formula, space group, case, functional, remark, highest phonon wavenumber at q = 0 (without LO–TO splitting) [cm^-1]
ordered Ba0.5Ca0.5I0.25Br1.75, Cm, -, PET-OMat-S+D3(BJ) (machine-learned potential), without LO-TO splitting, 200
Hf3Zn2In, P4/mmm, -, PET-OMat-S (machine-learned potential), without LO-TO splitting, 177
Zr2Ta2SiGe, Imma, +2% biaxial strain in the (001) plane, DFT (r2SCAN), without LO-TO splitting, 340
ordered Ca2Sb0.5As0.5, P4/mmm, -, hybrid DFT (HSE06), without LO-TO splitting, 210
MnHgS2, Pmc2_1, -, DFT (r2SCAN), not the ground state; without LO-TO splitting, 301
Ca3GeO, Imma, "+2.25% (001) biaxial strain, out-of-plane dimension fixed", hybrid DFT (HSE06), without LO-TO splitting, 361
ordered Ti0.5Zr0.5Se2, P-3m1, -, r2SCAN+D3(BJ), without LO-TO splitting, 288
ordered HgSe0.4Te0.6, R3m, -, DFT-LDA, without LO-TO splitting, 173
Rb2CdF2Br2, I4/mmm, -, SevenNet-0 (machine-learned potential), without LO-TO splitting, 252
SrScAgTe3, Cmcm, -, DFT (PBEsol), without LO-TO splitting, 211
Sc2ZrIn, P4/mmm, "+2% (001) biaxial strain, out-of-plane dimension fixed", DFT-LDA, without LO-TO splitting, 206
SnPb5Se6, P-31m, -, DFT-LDA, without LO-TO splitting, 151
NaAgAu2Se2, C2/m, -, DFT (PBEsol), without LO-TO splitting, 244
Mg2SeTe, P3m1, at 3 GPa, PET-OMAD-S (machine-learned potential), without LO-TO splitting, 314
In3NAs2, P3m1, -, DFT (r2SCAN), without LO-TO splitting, 495
Ca2AuAg, P4/mmm, -, DFT (PBEsol), without LO-TO splitting, 201
Zr3SiSe, Cmcm, ε_biax = +0.8% in the (001) plane, DFT (PBEsol), without LO-TO splitting, 355
BaSrNi2Ru2Ge4, C222, -, DFT (PBEsol), without LO-TO splitting, 287
YAuZnAl2, I4mm, -, DFT (r2SCAN), without LO-TO splitting, 305
CuGa3As2Te2, P-4m2, -, DFT-LDA, without LO-TO splitting, 260
ordered Zr0.5Ti1.5N, Imma, at 2 GPa, DFT (PBEsol), without LO-TO splitting, 646
Au2GaSb, R-3m, -, DFT (PBEsol), without LO-TO splitting, 163
HfZrZnIn, I4/mmm, -, hybrid DFT (HSE06), without LO-TO splitting, 205
CaCuIn2, Cmcm, at 0.5 GPa, DFT (PBEsol), without LO-TO splitting, 191